DFT results

Within PBEsol, a film with its surfaces parallel to the (110) planes of nickel (Ni) (around 9 angstroms thick, outermost nickel swapped out for platinum) is found to have a magnetization M of 0.59 Bohr magnetons per atom.
Within PBEsol, a (0001) slab of hexagonal diamond (carbon) (hydrogen-terminated film, 6.2 Å thick) is found to have an electron affinity (EA) of 0.89 eV.
Within r2SCAN+D3(BJ), a sheet of InSbSTe2 (R3m) (1 layer) (remark: doubtful) is found to have an electron affinity (EA) of 4.92 eV.
Within SevenNet-l3i5+D3(BJ) (machine-learned potential), a neutral Pb vacancy (site 1 of 2) in Pb2ZrTiO6 (Cm) (30-atom cell, from the pure elements) is found to have a defect formation energy of 4.04 eV.
Within rev-vdW-DF2, orthorhombic ordered Hf₀.₈Zr₀.₂N(010) (Immm) (9.1 Å thick film) is found to have a work function of 2.44 eV.
A free-standing 2D crystal of orthorhombic BiI₂SbSe₂ (Pmc2₁) (2 layers thick) was studied in PBE, where its electron affinity (EA) equals 4.63 eV.
Within PBE, trigonal Al₂NP(112̄0) (P3m1) (5.2 Å thick film) is found to have an average nearest-neighbor distance of 1.978 Å, a slab thickness between the outermost nuclei of 4.357 Å and a smallest interatomic separation of 1.819 Å.
Within r2SCAN, a neutral Nb monovacancy (3-fold site) in trigonal N₃NbTa₂ (P3) (supercell size: 36 atoms, reference: pure elements) is found to have a defect formation energy of 4.89 eV.
A free-standing 2D crystal of monoclinic HfSe₄Ta (C2/m) (1 monolayer) was studied in LDA, where its work function equals 5.09 eV.
Within WC, a film with its surfaces parallel to the (100) planes of AsNbSi (around 10 angstroms thick, outermost arsenic swapped out for gallium) is found to have a density of states within about 0.2 eV of the Fermi energy of 0.769 states/eV per atom.
Within PBEsol, hexagonal yttrium oxide(112̄0) (P3̄m1) (3.6 Å thick film) is found to have a calculated minimum direct energy gap of 3.159 eV. In experiments on bulk Y2O3 (cubic, Ia-3), the band gap is 5.6 eV.
Within MACE-MPA-0+D3(BJ) (machine-learned potential), the (100) surface of SnSiO4 (P-421m) (4.5 Å film) is found to have an E_surf of 0.71 J m⁻².
A film with its surfaces parallel to the (100) planes of magnesium metagermanate (MgGeO₃) (~11 Å thick, indexed on the ordered crystal's axes, outermost O replaced by Te) was studied in PBEsol, where its work function equals 4.79 eV.
Within MACE-MPA-0 (machine-learned potential), rhombohedral Na₂NbO₆Ta(112̄0) (R3̄) (8.2 Å thick film) is found to have an E_surf of 1.02 J m⁻².
Within PBEsol, Sn replacing Sb in orthorhombic zinc monoantimonide (1-in-16 replacement) is found to have a calculated energy gap between occupied and unoccupied states of 0.000 eV.
hexagonal Mn₃Sn (P6₃/mmc) was studied in PBE (remark: doubtful), where its density of states within about 0.2 eV of the Fermi energy equals 0.927 states/eV per atom and its spin polarisation of the electronic states near the Fermi level equals 19.53 %.
monoclinic Al₂As₂GaIn₅P₆ (Cm) was studied in SevenNet-l3i5 (machine-learned potential), where its volume equals 24.9 Å3/atom.
Bi replacing Ca in B1 calcium selenide (1-in-16 replacement) was studied in LDA (remark: doubtful), where its energy of substitution equals 5.24 eV.
Within AM05, orthorhombic ClCsI₅RbSn (Imm2) is found to have a volume of 44.8 Å3/atom.
A free-standing 2D crystal of trigonal SSeZr (P3m1) (1 monolayer) was studied in HSE06 (remark: doubtful), where its electron affinity (EA) equals 4.91 eV.
Within PBE, InBP2 (R3m) is found to have a volume of 18.5 Å3/atom.
monoclinic Mo₂Nb₂W₃ (C2/m) was studied in PET-OMat-S (machine-learned potential) (remark: without LO-TO splitting), where its highest optical phonon frequency at Γ equals 263 1/cm.
Within PBE, a neutral Rh monovacancy in D019 MoRh₃ (periodic cell with 24 atoms) is found to have a density of states within about 0.4 eV of the Fermi energy of 0.855 states/eV per atom.
A free-standing 2D crystal of 3R-MoSSe (2 layers thick) was studied in PBE+D3(BJ) (remark: doubtful), where its E_vac − E_VBM equals 4.47 eV.